Simulation summary

PET-OMAD-S (machine-learned potential) predicts that the (101) surface plane of Y5RhPd4 (P4/mmm) (d_slab = 6.8 Å) has an E_surf of 1.35 J/m2.
PBEsol predicts that N-site C (site 4 of 5) in ordered Sc0.2Al0.8N (Cm) (sublattice concentration 1/15) has a total spin magnetic moment of the cell of 1 Bohr magnetons and a maximum spin magnetic moment on a single atom of 0.466 Bohr magnetons.
r²SCAN+rVV10 predicts that HfNbMnCo (F-43m) has a net spin moment of 0.29 Bohr magnetons per atom.
r²SCAN gives the (100) surface of Ba3Pd4Zn4 (I-43m) (7.9 Å film) an E_surf of 0.84 J/m2.
PBEsol predicts that Ti4CoNiAl5 (Pm) has a longitudinal sound velocity v_l (polycrystalline) of 7.163 km s⁻¹, a polycrystalline transverse sound velocity of 4.183 km s⁻¹ and a θ_D from elastic constants of 558.8 K.
r²SCAN predicts that a neutral H interstitial in InGa3P3As (Amm2) (32-atom simulation cell, with respect to the elemental phases) has an E_f of 1.95 eV.
r²SCAN gives a (110)-oriented slab of ordered CoGa0.5Al0.5 (thickness ~8 Å, Mn replacing the outermost Al atoms) (remark: doubtful) a WF of 4.75 eV.
PBEsol gives Al-site Sn (site 3 of 3) in BaSc4Al5 (P4/mmm) (sublattice concentration 1/20) a N(E) within ~0.4 eV of E_F of 0.638 states/eV per atom.
r²SCAN predicts that a neutral O vacancy (next to 1 Pb and 1 Ta) in K3Ta2PbO9 (P-3m1) (30 atoms/cell) has a mean outward relaxation of the nearest neighbours around the defect of 0.244 Å and a largest host-atom relaxation distance of 0.275 Å.
PBEsol predicts that Pb5SnSe4S2 (P2/m) has an enthalpy of mixing ΔH_mix from the P2/m end members Pb5SnS6 and Pb5SnSe6 of 9.272 meV atom⁻¹.
r²SCAN predicts that the (11-20) surface plane of calcium nitride chloride (Ca2NCl) (P6_3/mmc) (d_slab = 7.2 Å) has an E_surf of 0.99 J/m2.
r²SCAN+rVV10 gives Si-site Sb (site 3 of 9) in ordered Sn0.25Si0.75 (P3m1) (sublattice concentration 1/27) a N(E) within ~0.4 eV of E_F of 0.172 states/eV per atom.